DFT results

* t-Hf0.5Zr0.5O2 (space group P42/nmc) with 3.12% Ca on cation sites, 1.56% compensating V_O and 3.12% uncompensated V_O, each per O site, fully relaxed Zr16Hf15CaO61 supercell, one special quasi-random structure: r2SCAN+rVV10 (remark: not checked against measurements) ε_∞ (mean) 5.26
* gas-phase reaction SiMe2(OMe)2 → SiMe(OMe)2 + Me: PBE0-D3(BJ) R(Si-C_LG) in the reactant, LG = leaving group 1.856 Å, overall Wiberg-Mayer bond order between the leaving ligand and the rest of the complex 0.85, relaxed force constant of the breaking bond 302 N/m, total Bader charge of the departing ligand in the reactant complex -0.70 e, ΔE_elec for dissociation into unrelaxed fragments 440 kJ mol⁻¹
* orthorhombic dinickel silicide in Pnma, orthorhombic, Si-rich by 0.2 at.%: r2SCAN + transition-state theory with r2SCAN vibrations (remark: this method missed its lab check on diffusion in compounds; a lower path may exist) E_a of the formula-unit net-transport diffusivity (not tracer) at 300 °C, ∥ b 1.02 eV, lg(D_∥b/(cm²/s)) for net, non-tracer transport of complete formula units, T = 100 °C -22.1, lg(D_∥b/(cm²/s)) for net, non-tracer transport of complete formula units, T = 300 °C -16.7, lg(D_∥b/(cm²/s)) for net, non-tracer transport of complete formula units, T = 400 °C -15.4, D_0 for net transport of whole formula units (not tracer), ∥ b 2e-08 cm²/s, b-axis activation volume for net diffusive transport of whole formula units (not tracer diffusion) -0.82 atomic volumes
* gaseous SiOBr, name: bromooxosilicon: ωB97M-V without VV10//ωB97X-D3(BJ) total dipole moment 3.04 D
* the reaction CoO(iPr-amd)* → Co(iPr-amd)* + O* on Co(0001), iPr-amd: N,N'-diisopropylacetamidinate: optB88-vdW//rev-vdW-DF2 (remark: this method puts whole depositions too far uphill) ΔE_r (each adsorbed species calculated separately) 0.25 eV
* a Ge dangling bond (backed by two Ge and one O) with P in place of the Ge near the interface of HfO2 on Ge(001), 0.3 Å into the Ge from interface 2, the lower (001) face of Ge against HfO2: hybrid DFT (HSE06) (remark: one site in one model) net spin polarization N↑ − N↓ in charge state -2 0.00 μ_B, minimum bond length at the P atom (P–Ge bond), charge state -2 2.275 Å, IAO charge of the P atom, charge state -2 -0.32 e
* amorphous HfO2, reaction Hf-O + H2 → Hf-H + H-O of one molecule with one Hf-O bond, at one 2 Å bond picked as typical, with the attacked Hf bonded to 5 O, and the leaving O to 4 Hf at angles of 102°, 108° and 123° to the bond: r2SCAN+rVV10 (remark: a learned potential made the glass; other bonds change too) zero-point contribution to the precursor-state energy (referenced to the gas-phase molecule and pristine glass) 0.24 eV
* H-covered Si0.5Ge0.5(001)-2×1, strained to the lattice of Si (−2.0%), reaction PH3(g) + H* → PH2* + H2(g) (exchange with a surface group; the two bonds swap partners) at a surface Si atom, 2.36 nm² cell: ωB97M-V//r2SCAN+rVV10 with a CCSD(T) cluster correction (remark: not checked against measurements; one random arrangement of the alloy) E_a (relative to the adsorbed state) 2.55 eV, ΔE‡ measured from the infinitely separated reactants 2.27 eV, energy barrier of the reverse surface reaction, from adsorbed products 2.56 eV, maximum uphill energy along the full pathway through desorption, from any state to any later one 2.55 eV
* the gas-phase reaction AlMe2(NiPr2) → AlHMe2 + iPrN=CMe2: PBE0-D3(BJ) (remark: not checked against measurements) ΔH_rxn at 298 K 160.0 kJ mol⁻¹, molar reaction entropy Δ_rS_m at 298 K and 1 bar 196 J/(mol K)
* otherwise H-covered Si(001)-2×1, band of the Ge-Si stretch of SiH2 bonded to C and Ge (one mode per cell) at the reacting site after the step SiH3CH3(g) → SiH2CH3* + H* (at the two atoms of one dimer (bare Ge and bare Ge)), 2.4 nm² cell: rev-vdW-DF2 (remark: the product may have lower forms) harmonic frequency 331 cm-1
* Ta on W's site beside a vacancy of S in free-standing monolayer 2H-WS2: dielectric-dependent range-separated hybrid r2SCAN (remark: a charge is only barely stable; such values missed their lab check) (+/0) CTL above the VBM 0.05 eV, (+/0) CTL below the CBM 2.87 eV, (+1/0) charge transition level relative to the vacuum level -6.38 eV
* gaseous Mo(PMe3), name: (trimethylphosphine)molybdenum: ωB97M-V//ωB97X-D3(BJ) (remark: a ground state's spin is unsure) energy change of the cation on relaxation from the neutral geometry -0.09 eV, ΔE for anion relaxation from the neutral equilibrium structure 0.00 eV
* bare monoclinic ZrO2(-111), Cl atom (in ClMoO2; bonded to Mo) of the adsorbed product of the step MoO2Cl2 → MoO2Cl* + Cl*, coverage 0.75 per nm²: r2SCAN ΔSCF on r2SCAN+rVV10 geometries (remark: its lab check passed, but had no case like this; the product may have lower forms) Cl 2p3/2 XPS peak position on a binding-energy scale zeroed at the adsorbate-free surface's vacuum level and calibrated with one measured line 204.67 eV
* Al3Zr in Pm-3m, Al vacancy: DFT (r2SCAN) (remark: this method missed its lab check on diffusion in compounds) E_mig 1.00 eV, diffusion activation energy Q, E_f + E_m, stoichiometric composition at 300 °C 1.66 eV
* gas-phase reaction Rh(allyl)(CO)3 → Rh(CO)3 + allyl: ωB97M-V//PBE0-D3(BJ) (remark: not checked against measurements) reaction enthalpy for bond cleavage at 298 K 227.2 kJ mol⁻¹, reaction free energy at 298 K and 1 bar 169 kJ mol⁻¹, reaction free energy at 500 K and 1 bar 128 kJ mol⁻¹, reaction free energy at 700 K and 1 bar 88 kJ mol⁻¹
* two-atom system of uncharged Cd and In in free space, spin treatment: unrestricted, state: lowest found: scalar-relativistic r2SCAN ⟨S^2⟩ at 2.4 Å separation 0.76, ⟨S^2⟩ at 2.6 Å separation 0.76, ⟨S^2⟩ at 2.8 Å separation 0.76
* an O vacancy with added H near the interface of amorphous SiO2 on amorphous InGaZnO4, 0.7 Å into the amorphous InGaZnO4 from interface 2: HISS (remark: one site in one model; shallow levels aren't counted; the passivant doesn't stay bonded at the defect; includes a wider rearrangement of the stack; its depth differs with its charge) q(E_F = E_VBM), a-InGaZnO4 3 e, q(E_F = E_CBM), a-InGaZnO4 1 e
* bixbyite indium oxide in Ia-3, cubic, Cr_In, charge 0, spin 3/2, on the In site with 6 O at a mean 2.18 Å, about S6 symmetry, nucleus: O with 4 In at 2.13 to 2.22 Å, 4.09 Å from the atom with the most spin, mean of 6 alike: DD-PBE0 on HSE06 geometries isotropic ¹⁷O hyperfine constant A_iso -0.86 MHz, uniaxial hyperfine constant b of the oxygen-17 nucleus (A∥ = a + 2b) -0.20 MHz, nuclear quadrupole coupling constant of ¹⁷O 1.37 MHz, Voronoi spin population of the atom 0.003 electrons
* dissociation of adsorbed CH2CHC to adsorbed CHCHC and H on Sc/Si-terminated ScSi(010) (unit cell with c < a < b): optB88-vdW//rev-vdW-DF2 (remark: not checked against measurements) ΔE_r (each adsorbed species calculated separately) -0.26 eV
* aqueous conversion of [Cu(C4H4O6)(H2O)2]⁻ (seesaw, singlet, ligand bound by 2 alcohol OH, protonated at coordinated alcohol O ×2) to [Cu(C4H4O6)(H2O)2]⁻ (trigonal planar, singlet, ligand bound by 1 carboxyl O, protonated at alcohol O ×2), ligand, in any protonation state: L-tartrate: ωB97M-V/SMD//B3LYP-D4 with 12 explicit outer waters and a learned potential's vibrations (remark: not checked against measurements; unsure by about 10 kJ/mol) ΔG° at 25 °C 3.0 kJ mol⁻¹
* amorphous 1:4:1 indium-gallium-zinc oxide, H atom (no metal; nearest O at 2.22 and 2.25 Å; H at 0.771 Å) at an O vacancy holding two H (charge +1; as H2; the missing O was bonded to 3 Ga; nearest metals Ga at 1.9 Å, Ga at 2.4 Å, Ga at 2.8 Å, Ga at 3.0 Å and Ga at 3.2 Å): LAK on r2SCAN geometries (remark: a learned potential made the glass; this form is never the stable one in HSE06) integrated s spin density within the atom's PAW sphere 0.066 electrons
* bare Si(100), with buckled dimers (p(2×2)) versus amorphous Si2N2O with 1.7 NH2, 3.4 OH and 3.4 NH per nm², initial uptake of AsH3 with no inhibitor, gas-phase precursor at a pressure of 10 Pa: transition-state theory on optB88-vdW//r2SCAN+rVV10 (no better than guessing on published processes) (remark: r2SCAN+rVV10 missed its lab check on sticking probabilities; first steps on ideal surfaces, not a film's selectivity; one patch of a glass that a learned potential made; the limits are for a further step that takes 1 s or no time; the slab has a lower form; this approach missed its lab check on selectivity) log10(uptake rate on bare Si / uptake rate on Si2N2O) at 500 °C (lower bound) 10.7, log10(uptake rate on bare Si / uptake rate on Si2N2O) at 600 °C (lower bound) 8.0, upper bound on log10 of the ratio of the uptake rate on bare Si to that on Si2N2O at 500 °C 15.1, upper bound on log10 of the ratio of the uptake rate on bare Si to that on Si2N2O at 600 °C 13.6
* Pt(111) (clean surface), reaction Ru(chd)(CO)3 → Ru(chd)(CO)2* + CO* (Ru(chd)(CO)3 = tricarbonyl(1,3-cyclohexadiene)ruthenium), 1.07 nm² periodic slab, gas held at 10 Pa: transition-state theory on rev-vdW-DF2//r2SCAN+rVV10 (remark: this method missed its lab check on sticking probabilities; a lower path may exist; its electronic state is in doubt) lg(k_rev/s⁻¹), T = 250 °C 3.7, log10 of the reaction probability per impingement at T = 250 °C 0.0
* amorphous 5:1:3 indium-gallium-zinc oxide, O atom (bonded to 3 In and 1 Zn; to 2 In and 1 Zn without the defect; 2.75 Å from the defect) at an O vacancy holding one H (charge +1; as H on metal; the missing O was bonded to 3 In and 1 Zn; nearest metals Zn at 1.6 Å, In at 2.1 Å, In at 2.6 Å, Zn at 3.0 Å and In at 3.0 Å): DFT (r2SCAN) (remark: not checked against measurements; a learned potential made the glass; without the cell's charged background, about 0.2 eV higher per unit of positive charge; with the core hole its sign may differ) initial-state O 1s binding energy relative to the average for oxygen in the defect-free film 0.51 eV, initial-state oxygen 1s core-electron binding energy minus that of the same atom without the defect 0.58 eV
* gas-phase reaction Si(CH3)3(OC(CH3)(CHC(CH3)(O))) → Si(CH2)(CH3)(OC(CH3)(CHC(CH3)(O))) + CH4: r2SCAN-D4//PBE0-D3(BJ) (remark: the same calculation in ωB97M-V missed its lab check on main-group barriers) transition-state enthalpy relative to reactants at 298 K, one step 284.9 kJ mol⁻¹
* wurtzite Al0.67Sc0.33N with Ca on 8.33% of the cation sites and O on 8.33% of the anion sites, zero stress, one Al28Sc16Ca4N44O4 special quasirandom structure (SQS), single-domain: DFT (LDA) (remark: the same calculation in r2SCAN+rVV10 missed its lab check) piezoelectric charge constant d33 35.3 pm/V, piezoelectric charge constant d31 -13.3 pm/V, piezoelectric charge constant d15 -3.6 pm/V, effective piezoelectric coefficient d33,f of a clamped film along c 15.06 pm/V
* the Al vacancy on Al-terminated D022 Al3V(001), ideal cut, lowest-energy termination: RPBE (remark: not checked against measurements; this ideal face wouldn't be stable in equilibrium) ΔE_f^eff vs. stoichiometric bulk at 300 °C -0.14 eV
* near-interface oxygen vacancy in a-HfO2/a-InGaZn4O7, site in the amorphous InGaZn4O7 film, 0.6 Å off interface 1, bonds to 1 gallium, 1 hafnium and 1 zinc: hybrid DFT (HSE06) (remark: one site in one model) net spin polarization N↑ − N↓ in charge state +1 1 μ_B, minimum cross-vacancy Ga-Zn distance, q = +1 3.59 Å, max. Hirshfeld spin per atom (Ga, q = +1) 0.41 μ_B
* TiN in Fm-3m, Mo migration by the vacancy mechanism, on Ti's site, paired with a vacancy of Ti: DFT (r2SCAN) QTAIM (Bader) net atomic charge of Mo at the saddle point 1.58 e, μ(Mo) at the transition state 0.0 μ_B, saddle-point relaxation volume 4.5 Å³, minimum Mo-N distance at the transition state 1.89 Å
* gas-phase dissociative electron attachment e⁻ + SiMe2Ph → SiMePh⁻ + CH3: B2GP-PLYP-D3(BJ)//ωB97X-D3(BJ) (remark: not checked against measurements) thermodynamic threshold (T = 0 K) 1.82 eV
* H2 adsorbed on Rh(111) precovered with 4.0 Cl per nm², 1.01 nm² cell: RPBE//rev-vdW-DF2 (remark: the same calculation in rev-vdW-DF2 missed its lab check on clean surfaces; it may split as it lands) weakening of adsorption relative to the clean surface (positive if weaker) 0.20 eV
* (0001) face of low quartz (α-SiO2), terminated by geminal silanols at 9.7 per nm², Al atom (bonded to 3 C, and to O of the surface) of intact adsorbed AlMe3, surface coverage 0.70 nm⁻²: r2SCAN ΔSCF on r2SCAN+rVV10 geometries (remark: not checked against measurements) Al 2p3/2 CLS (ref. Al bonded to 3 C in TMAl gas) -1.44 eV, initial-state part of the Al 2p3/2 shift (relative to Al bonded to 3 C in gaseous AlMe3) -0.52 eV, final-state (screening) part of the Al 2p3/2 shift (relative to Al bonded to 3 C in gaseous AlMe3) -0.92 eV